Simulation summary

Ge5Si (Imm2), +1.5% biaxial strain in the (001) plane, other dimensions held
functional: r2SCAN meta-GGA
remark: doubtful
electron effective mass m*: 0.13 m_e

InGa3S4 (P3m1)
functional: PBE+D3
electron effective mass m*: 0.18 m_e

Cs2NaAlCl6 (Fm-3m), -3% biaxial strain in the (001) plane
functional: DFT (PBEsol)
electron effective mass m*: 0.44 m_e

In3AlP2As2 (Cm), +1.5% biaxial strain in the (100) plane
functional: DFT (PBEsol)
electron effective mass m*: 0.04 m_e

Ti2PbSnO6 (R-3)
functional: DFT (PBEsol)
remark: doubtful
electron effective mass m*: 2.29 m_e

InGa3P4 (R3m)
functional: DFT (PBE)
electron effective mass m*: 0.08 m_e

In3AlB2N6 (Cm), at 10 GPa
functional: SCAN
electron effective mass m*: 0.26 m_e

Li2AsPS6 (Cm), +3% biaxial strain in the (100) plane
functional: PBE+SOC
electron effective mass m*: 2.20 m_e

NaLiNb2O6 (R3), -1% biaxial strain in the (0001) plane
functional: r2SCAN meta-GGA
electron effective mass m*: 1.23 m_e

Sc2AlN3 (Immm)
functional: LAK
remark: doubtful
electron effective mass m*: 0.37 m_e

CaPbZr2O6 (Amm2)
functional: DFT (PBE)
remark: doubtful
electron effective mass m*: 0.85 m_e

In2YAlN4 (Cm)
functional: RPBE
electron effective mass m*: 0.15 m_e

TiSiC2 (P3m1), +2% biaxial strain in the (0001) plane
functional: DFT (PBEsol)
remark: doubtful
electron effective mass m*: 0.81 m_e

alpha-Si3N4 (P31c), +2.4% uniaxial strain along [0001]
functional: DFT (PBE)
electron effective mass m*: 0.42 m_e
observed: Si3N4 (amorphous): electron mass 0.5 m_e (film, approximate value)

LiAlSe2 (R3m)
functional: PBE+D3(BJ)
electron effective mass m*: 0.18 m_e

cubic LaAlO3 (Pm-3m)
functional: DFT (PBE)
electron effective mass m*: 0.56 m_e

MgZn3O4 (Pm), +1.5% shear strain between [100] and [001]
functional: DFT-LDA
electron effective mass m*: 0.20 m_e

Sc2Se3 (R-3m)
functional: vdW-DF-C09
electron effective mass m*: 0.57 m_e

AsAl2BN4 (Pm)
functional: DFT (PBE)
electron effective mass m*: 0.94 m_e

Sc2Ge2S5 (P-3m1)
functional: DFT (PBE)
electron effective mass m*: 0.38 m_e

ZrSSe, freestanding sheet
functional: DFT (PBEsol)
electron effective mass m*: 0.39 m_e

ScNbO4 (P-4m2)
functional: TPSS
remark: doubtful
electron effective mass m*: 0.60 m_e

GaB7N8 (Imm2), at 0.5 GPa
functional: r2SCAN+D4
electron effective mass m*: 0.60 m_e

ScGa2AlN4 (P4mm)
functional: DFT (PBE)
remark: doubtful
electron effective mass m*: 0.27 m_e